Relaxed structures from a DFT study of Al on Ga's site at the Ga core of the 30° Shockley partial in GaAs (F-43m)

They can include metastable forms and reference structures, such as a clean host or a free molecule. Learned potentials proposed many of the starting structures, and made any amorphous part.

The defect in the dipole's cell (AlAs288Ga287), relaxed in r2SCAN:
576
Lattice="21.4436 -19.6645 0.9696 20.3312 19.6645 -0.8532 0 0 16.0337" pbc="T T T"
As 12.495 9.409 -0.361
Ga 28.723 10.222 -0.287
As 17.196 6.133 -0.184
As 24.151 6.121 -0.152
Ga 19.517 6.941 -0.151
Ga 26.457 6.935 -0.206
As 19.489 9.394 -0.164
As 26.426 9.386 -0.21
Ga 14.83 10.216 -0.234
Ga 21.806 10.206 -0.158
As 14.856 12.676 -0.207
Ga 24.116 13.477 -0.15
As 21.913 2.85 -0.072
Ga 17.262 3.682 -0.118
Ga 24.218 3.669 -0.098
As 21.806 12.661 -0.122
Ga 17.188 13.488 -0.133
As 24.138 15.931 -0.075
Ga 22.026 0.398 0.045
As 17.253 15.944 -0.046
Ga 19.583 16.778 -0.019
As 12.97 -0.456 0.142
Ga 15.215 0.414 0.053
Ga 26.861 -2.858 0.237
Ga 12.988 -2.918 0.288
As 29.295 -6.936 0.401
As 31.644 -3.585 0.394
Ga 10.73 -6.306 0.47
Ga 31.624 -6.066 0.494
As 10.758 -3.897 0.476
As 8.392 -7.008 0.596
Ga 6.101 -2.901 0.72
Ga 34.004 -2.808 0.86
As 6.141 -0.427 0.86
Ga 3.903 0.443 0.967
As 41.225 -0.424 1.099
Ga 38.935 0.412 1.16
As 4.22 2.885 1.204
As 34.165 -0.365 1.279
Ga 6.581 3.688 1.267
As 6.637 6.145 1.369
Ga 34.489 3.748 1.506
As 34.527 6.19 1.536
Ga 8.982 6.931 1.557
Ga 11.329 10.255 1.617
As 11.428 2.81 1.683
As 32.191 2.994 1.674
As 13.69 6.132 1.721
Ga 29.909 6.994 1.672
As 29.892 9.434 1.694
As 9.583 -0.622 1.764
Ga 13.744 3.676 1.797
Ga 27.68 3.677 1.849
As 27.622 6.133 1.79
Ga 16.018 6.947 1.805
As 16.001 9.403 1.784
As 22.962 9.388 1.842
Ga 18.327 10.213 1.838
Ga 25.271 10.2 1.804
As 25.263 12.652 1.835
As 18.433 2.857 1.91
As 25.382 2.854 1.91
Ga 20.746 3.67 1.92
As 20.68 6.123 1.861
Ga 22.993 6.935 1.853
As 18.34 12.669 1.874
Ga 20.66 13.487 1.893
As 23.219 -0.421 2.047
As 30.043 -0.409 1.954
Ga 25.52 0.402 2.009
As 20.71 15.943 1.977
Ga 23.026 16.774 1.958
As 16.278 -0.415 2.113
Ga 11.766 0.396 2.075
Ga 18.576 0.408 2.069
As 18.731 -16.789 2.209
Ga 21.042 -15.957 2.176
As 21.043 -3.686 2.19
Ga 16.409 -2.868 2.217
Ga 23.356 -2.871 2.191
As 21.107 -13.502 2.251
Ga 16.498 -12.669 2.312
Ga 23.426 -12.684 2.261
As 16.502 -10.219 2.335
As 23.45 -10.228 2.289
Ga 18.811 -9.406 2.291
Ga 25.774 -9.414 2.332
As 18.789 -6.953 2.274
As 25.768 -6.957 2.306
Ga 21.101 -6.139 2.257
As 14.117 -3.704 2.307
As 28.052 -3.679 2.284
Ga 30.373 -2.821 2.32
Ga 14.156 -6.158 2.352
Ga 28.093 -6.135 2.378
Ga 9.557 -3.011 2.408
Ga 32.171 0.653 2.376
As 30.45 -10.257 2.484
Ga 11.876 -9.442 2.467
As 11.862 -6.999 2.496
As 32.794 -6.933 2.535
Ga 7.234 -6.202 2.615
As 7.251 -3.757 2.67
Ga 7.495 0.415 2.747
Ga 35.136 -6.149 2.756
As 35.191 -3.692 2.844
Ga 37.547 -2.89 2.937
As 2.834 -0.425 2.976
Ga 0.549 0.42 3.036
As 37.791 -0.436 3.147
Ga 35.509 0.367 3.244
As 7.796 2.828 3.26
As 35.617 2.856 3.46
Ga 10.17 3.588 3.608
As 10.164 6.073 3.594
Ga 33.379 6.988 3.561
As 12.495 9.407 3.649
Ga 31.084 3.845 3.689
As 31.05 6.26 3.679
Ga 12.493 6.932 3.699
Ga 28.737 10.222 3.718
As 14.927 2.854 3.845
As 28.841 2.86 3.841
As 17.19 6.126 3.826
Ga 26.465 6.946 3.8
As 19.49 9.393 3.844
As 26.432 9.398 3.797
Ga 14.827 10.221 3.776
As 14.847 12.683 3.806
As 21.917 2.853 3.933
Ga 17.254 3.672 3.894
Ga 24.22 3.669 3.908
As 24.159 6.123 3.854
Ga 19.513 6.938 3.858
Ga 21.808 10.209 3.851
As 21.817 12.666 3.884
Ga 17.18 13.488 3.882
Ga 24.131 13.486 3.857
As 24.182 15.945 3.93
Ga 22.062 0.402 4.042
Ga 28.914 0.379 3.979
As 17.235 15.944 3.974
Ga 19.562 16.775 3.995
As 19.767 -0.418 4.063
As 26.628 -0.423 4.057
Ga 15.057 0.41 4.087
As 22.185 -16.783 4.173
Ga 17.579 -15.964 4.231
Ga 24.513 -15.952 4.185
As 17.578 -3.69 4.217
As 24.531 -3.693 4.219
Ga 19.879 -2.869 4.185
As 12.733 -0.435 4.198
As 17.64 -13.505 4.299
As 24.584 -13.497 4.269
Ga 19.95 -12.684 4.264
Ga 26.916 -12.684 4.332
As 19.965 -10.227 4.292
Ga 22.282 -9.411 4.29
As 15.328 -6.964 4.341
As 22.265 -6.957 4.271
Ga 17.631 -6.142 4.279
Ga 24.586 -6.145 4.295
Ga 12.941 -2.885 4.3
Ga 26.849 -2.867 4.253
As 13.05 -10.241 4.438
As 26.951 -10.223 4.351
Ga 15.349 -9.412 4.351
As 29.299 -6.933 4.408
As 31.66 -3.584 4.399
Ga 29.285 -9.406 4.46
Ga 10.671 -6.143 4.487
Ga 31.63 -6.066 4.5
As 10.637 -3.663 4.5
As 8.384 -6.994 4.604
Ga 6.17 -2.902 4.722
As 6.416 -0.438 4.817
Ga 34.04 -2.845 4.854
Ga 4.09 0.416 4.938
Ga 32.256 0.648 4.86
As 41.154 -0.425 5.129
Ga 38.866 0.415 5.203
As 4.249 2.873 5.202
As 34.381 -0.431 5.274
Ga 6.597 3.678 5.261
As 6.647 6.139 5.365
Ga 34.511 3.752 5.485
As 34.535 6.192 5.544
As 32.228 2.974 5.637
Ga 8.987 6.931 5.558
Ga 11.328 10.257 5.625
As 11.385 2.786 5.714
As 13.677 6.114 5.734
Ga 29.903 7.003 5.71
As 29.89 9.441 5.714
Ga 13.723 3.651 5.815
Ga 27.671 3.681 5.828
As 27.617 6.137 5.798
Ga 16.01 6.936 5.813
As 15.998 9.395 5.79
Ga 18.325 10.208 5.845
Ga 25.27 10.196 5.813
As 25.258 12.646 5.849
As 30.244 -0.352 5.948
As 18.439 2.857 5.916
As 25.375 2.854 5.919
Ga 20.75 3.67 5.927
As 20.682 6.122 5.868
Ga 22.994 6.933 5.857
As 22.961 9.386 5.85
As 18.343 12.664 5.879
Ga 20.663 13.486 5.896
Ga 18.594 0.408 6.041
Ga 25.483 0.401 6.047
As 20.717 15.942 5.975
Ga 23.033 16.78 5.951
As 16.303 -0.421 6.06
As 23.193 -0.424 6.075
As 18.716 -16.787 6.221
Ga 21.032 -15.956 6.188
As 21.04 -3.688 6.205
Ga 16.411 -2.873 6.21
Ga 23.351 -2.874 6.204
As 21.102 -13.5 6.261
Ga 16.504 -12.667 6.318
Ga 23.421 -12.677 6.271
As 16.504 -10.217 6.348
As 23.45 -10.221 6.297
Ga 18.812 -9.405 6.302
Ga 25.777 -9.407 6.343
As 18.787 -6.953 6.288
As 25.776 -6.948 6.314
Ga 14.161 -6.162 6.346
Ga 21.099 -6.14 6.269
As 14.119 -3.709 6.285
As 28.075 -3.66 6.288
Ga 30.401 -2.785 6.319
Ga 11.626 0.385 6.272
Ga 11.876 -9.445 6.441
As 11.865 -7.004 6.437
Ga 28.104 -6.121 6.384
As 30.451 -10.258 6.49
As 32.79 -6.932 6.546
Ga 7.228 -6.215 6.634
Ga 9.523 -3.009 6.625
As 7.226 -3.774 6.715
Ga 35.13 -6.147 6.777
As 35.175 -3.688 6.878
As 2.872 -0.417 6.915
Ga 7.351 0.435 6.947
Ga 37.527 -2.878 6.959
Ga 0.581 0.421 6.992
As 37.708 -0.419 7.202
As 9.517 -0.615 7.255
Ga 35.413 0.444 7.334
As 7.758 2.854 7.288
As 35.6 2.901 7.481
Ga 10.148 3.605 7.631
As 10.155 6.084 7.605
Ga 33.372 6.993 7.567
Ga 31.086 3.726 7.674
As 31.07 6.179 7.677
Ga 12.489 6.935 7.708
As 12.494 9.408 7.657
Ga 28.723 10.222 7.73
As 28.813 2.883 7.839
As 17.196 6.133 7.833
Ga 26.457 6.935 7.811
As 26.426 9.386 7.807
Ga 14.83 10.215 7.784
As 14.856 12.675 7.81
Ga 29 0.439 7.913
As 14.948 2.853 7.852
As 21.913 2.85 7.945
Ga 17.261 3.682 7.898
Ga 24.218 3.669 7.918
As 24.151 6.121 7.864
Ga 19.517 6.941 7.865
As 19.489 9.394 7.853
Ga 21.806 10.206 7.859
As 21.806 12.661 7.895
Ga 17.188 13.488 7.885
Ga 24.115 13.477 7.867
As 24.138 15.931 7.941
As 26.7 -0.411 8.033
As 17.252 15.944 7.972
Ga 19.583 16.778 7.998
As 19.724 -0.416 8.081
Ga 15.215 0.414 8.07
Ga 22.026 0.398 8.062
As 22.193 -16.784 8.172
Ga 17.579 -15.959 8.247
Ga 24.521 -15.955 8.182
As 17.561 -3.686 8.228
As 24.541 -3.685 8.225
Ga 19.866 -2.868 8.194
As 12.97 -0.456 8.159
As 17.639 -13.501 8.31
As 24.588 -13.5 8.268
Ga 19.949 -12.682 8.275
Ga 26.922 -12.695 8.334
As 19.969 -10.226 8.301
Ga 22.285 -9.409 8.299
As 22.272 -6.954 8.279
Ga 17.619 -6.14 8.29
Ga 24.592 -6.14 8.302
Ga 12.988 -2.918 8.304
Ga 26.86 -2.859 8.252
As 13.028 -10.221 8.446
As 26.952 -10.231 8.357
Ga 15.337 -9.412 8.36
As 15.312 -6.96 8.352
As 29.295 -6.936 8.418
As 31.644 -3.585 8.411
Ga 29.284 -9.41 8.467
Ga 10.73 -6.306 8.487
Ga 31.623 -6.067 8.511
As 10.758 -3.897 8.493
As 8.392 -7.008 8.613
Ga 6.1 -2.901 8.737
Ga 34.002 -2.808 8.878
As 6.141 -0.427 8.876
Ga 3.902 0.443 8.984
As 41.224 -0.424 9.117
Ga 38.934 0.412 9.178
As 4.22 2.885 9.221
As 34.164 -0.366 9.296
Ga 6.581 3.688 9.284
As 6.637 6.145 9.386
Ga 34.489 3.747 9.522
As 34.526 6.189 9.552
Ga 8.982 6.931 9.574
Ga 11.328 10.256 9.634
As 11.428 2.81 9.7
As 32.19 2.994 9.691
As 13.69 6.132 9.738
Ga 29.909 6.994 9.688
As 29.892 9.434 9.711
As 9.583 -0.622 9.781
Ga 13.743 3.676 9.814
As 27.622 6.133 9.807
Ga 16.018 6.946 9.822
As 16.001 9.402 9.802
Ga 25.271 10.2 9.821
As 18.433 2.857 9.927
As 25.382 2.854 9.927
Ga 20.746 3.67 9.936
Ga 27.679 3.677 9.866
As 20.68 6.123 9.878
Ga 22.993 6.935 9.869
As 22.962 9.388 9.859
Ga 18.327 10.213 9.855
As 18.34 12.669 9.892
As 25.263 12.652 9.852
Ga 20.66 13.487 9.91
As 30.043 -0.409 9.972
Ga 25.52 0.401 10.025
As 20.71 15.942 9.994
Ga 23.026 16.774 9.975
As 16.278 -0.415 10.13
As 23.219 -0.421 10.064
Ga 11.766 0.396 10.092
Ga 18.576 0.408 10.086
As 18.73 -16.789 10.226
Ga 21.042 -15.958 10.193
As 21.043 -3.686 10.207
Ga 16.409 -2.868 10.233
Ga 23.355 -2.871 10.208
As 21.106 -13.503 10.268
Ga 16.498 -12.67 10.329
Ga 23.426 -12.684 10.278
As 23.45 -10.228 10.306
Ga 18.811 -9.406 10.307
Ga 25.774 -9.414 10.349
As 18.789 -6.953 10.29
As 25.767 -6.958 10.323
Ga 21.101 -6.139 10.274
As 14.117 -3.704 10.324
As 28.05 -3.68 10.3
Ga 30.369 -2.823 10.335
As 16.502 -10.22 10.352
Ga 14.156 -6.158 10.369
Ga 28.093 -6.135 10.394
Ga 9.557 -3.011 10.425
Ga 32.171 0.654 10.393
As 30.45 -10.257 10.5
Ga 11.876 -9.442 10.483
As 11.862 -6.999 10.512
As 32.793 -6.932 10.552
Ga 7.234 -6.202 10.632
As 7.251 -3.757 10.686
Ga 35.136 -6.149 10.771
Ga 7.495 0.415 10.763
As 35.188 -3.693 10.864
Ga 37.545 -2.891 10.954
As 2.834 -0.425 10.993
Ga 0.549 0.42 11.053
As 37.789 -0.437 11.164
Ga 35.506 0.368 11.264
As 7.796 2.828 11.277
As 35.617 2.856 11.477
Ga 10.17 3.588 11.625
As 10.164 6.073 11.611
Ga 33.379 6.989 11.577
Ga 31.084 3.846 11.706
As 31.05 6.261 11.696
Ga 12.493 6.933 11.716
As 12.495 9.408 11.666
Ga 28.737 10.222 11.735
As 17.19 6.126 11.843
Ga 26.465 6.946 11.816
As 26.432 9.398 11.814
Ga 14.827 10.223 11.793
As 14.846 12.685 11.822
As 14.927 2.855 11.862
As 28.841 2.861 11.858
Ga 17.254 3.672 11.911
Ga 24.22 3.669 11.925
As 24.159 6.124 11.871
Ga 19.513 6.938 11.875
As 19.49 9.393 11.861
Ga 21.808 10.209 11.867
As 21.817 12.666 11.901
Ga 17.179 13.489 11.898
Ga 24.131 13.486 11.874
As 24.182 15.945 11.947
Ga 28.913 0.38 11.996
As 21.917 2.853 11.95
As 17.234 15.944 11.991
Ga 19.562 16.774 12.012
As 19.767 -0.418 12.08
As 26.627 -0.423 12.074
Ga 15.057 0.41 12.104
Ga 22.061 0.402 12.059
As 22.184 -16.783 12.19
Ga 17.578 -15.964 12.248
Ga 24.513 -15.952 12.201
As 17.577 -3.69 12.234
As 24.531 -3.693 12.236
Ga 19.879 -2.869 12.202
As 12.733 -0.435 12.215
As 17.639 -13.505 12.316
As 24.584 -13.498 12.286
Ga 19.949 -12.684 12.281
Ga 26.916 -12.684 12.349
As 19.965 -10.227 12.309
Ga 22.281 -9.411 12.306
As 22.265 -6.957 12.288
Ga 17.631 -6.142 12.296
Ga 24.586 -6.146 12.311
Ga 12.941 -2.885 12.316
Ga 26.848 -2.867 12.269
As 26.951 -10.223 12.368
Ga 15.349 -9.412 12.368
As 15.328 -6.964 12.357
As 29.298 -6.934 12.425
As 31.659 -3.581 12.41
As 13.05 -10.241 12.455
Ga 29.285 -9.407 12.477
Ga 10.671 -6.143 12.504
Ga 31.627 -6.065 12.516
As 10.637 -3.663 12.517
As 8.384 -6.994 12.621
Ga 6.17 -2.902 12.739
As 6.417 -0.438 12.834
Al 34.032 -2.839 12.869
Ga 32.258 0.651 12.878
Ga 4.091 0.416 12.955
As 41.153 -0.425 13.146
Ga 38.866 0.414 13.22
As 4.249 2.873 13.219
As 34.382 -0.435 13.299
Ga 6.597 3.678 13.277
As 6.647 6.139 13.382
Ga 34.511 3.753 13.502
As 34.535 6.194 13.561
Ga 8.987 6.931 13.575
Ga 11.328 10.259 13.641
As 11.385 2.786 13.731
As 32.228 2.975 13.655
Ga 29.903 7.004 13.726
As 29.89 9.441 13.731
Ga 13.723 3.651 13.832
Ga 27.67 3.682 13.845
As 13.677 6.115 13.751
As 27.617 6.138 13.815
Ga 16.01 6.937 13.83
As 15.998 9.395 13.807
Ga 25.27 10.196 13.83
As 18.439 2.857 13.933
As 25.375 2.854 13.936
Ga 20.75 3.67 13.943
As 20.682 6.122 13.885
Ga 22.994 6.934 13.874
As 22.961 9.386 13.867
Ga 18.325 10.208 13.862
As 25.258 12.646 13.866
As 18.343 12.664 13.895
Ga 20.663 13.486 13.913
As 30.243 -0.351 13.964
As 20.718 15.942 13.992
Ga 23.034 16.78 13.968
As 16.303 -0.421 14.077
As 23.192 -0.424 14.092
Ga 18.594 0.408 14.058
Ga 25.482 0.401 14.064
As 18.716 -16.787 14.238
Ga 21.032 -15.956 14.205
As 21.04 -3.687 14.222
Ga 16.411 -2.873 14.226
Ga 23.351 -2.873 14.221
As 21.102 -13.5 14.278
Ga 16.504 -12.666 14.335
Ga 23.421 -12.677 14.288
As 23.45 -10.221 14.314
Ga 18.812 -9.405 14.319
As 18.787 -6.953 14.305
As 25.776 -6.948 14.331
Ga 21.099 -6.14 14.286
As 14.119 -3.709 14.302
As 28.075 -3.66 14.305
Ga 30.4 -2.785 14.333
Ga 11.626 0.385 14.289
As 16.504 -10.217 14.365
Ga 25.777 -9.407 14.36
Ga 14.161 -6.162 14.363
Ga 28.105 -6.122 14.401
As 30.452 -10.258 14.507
Ga 11.876 -9.445 14.458
As 11.865 -7.003 14.453
As 32.791 -6.93 14.562
Ga 9.524 -3.009 14.642
Ga 7.228 -6.215 14.65
As 7.226 -3.774 14.732
Ga 35.132 -6.143 14.794
As 35.176 -3.684 14.89
As 2.872 -0.417 14.931
Ga 37.527 -2.878 14.977
Ga 0.582 0.421 15.009
Ga 7.351 0.435 14.964
As 37.706 -0.418 15.22
As 9.516 -0.615 15.272
As 7.759 2.854 15.305
Ga 35.412 0.45 15.352
As 35.601 2.905 15.498
Ga 10.148 3.605 15.648
As 10.155 6.084 15.622
Ga 33.372 6.994 15.584
Ga 31.086 3.727 15.692
As 31.07 6.18 15.694
Ga 12.489 6.936 15.725
Ga 29 0.44 15.929
As 14.948 2.853 15.868
As 28.814 2.884 15.856
As 26.7 -0.41 16.05
As 19.724 -0.416 16.098
As 22.193 -16.784 16.189
Ga 24.522 -15.955 16.199
As 17.561 -3.686 16.245
As 24.542 -3.685 16.242
Ga 19.866 -2.867 16.211
Ga 17.58 -15.958 16.264
As 17.639 -13.5 16.327
As 24.588 -13.5 16.285
Ga 19.95 -12.682 16.292
As 19.969 -10.226 16.318
Ga 22.285 -9.409 16.316
As 22.272 -6.954 16.296
Ga 17.619 -6.139 16.307
Ga 24.592 -6.139 16.319
Ga 26.922 -12.694 16.35
As 26.952 -10.23 16.374
Ga 15.337 -9.411 16.377
As 15.312 -6.959 16.369
As 13.028 -10.221 16.463
Ga 29.284 -9.41 16.484
